DFT results

* α-quartz SiO2(10-10) with 7.6 vicinal silanols per nm², after replacing 7.6 OH per nm² by F, 1.31 nm² surface cell: r2SCAN+rVV10 (remark: from a provisional projection) mean F-Si ICOHP for added F bonded to 1 Si -9.25 eV, ICOBI bond index of the F–Si bonds, averaged over added F with Si coordination number 1 0.69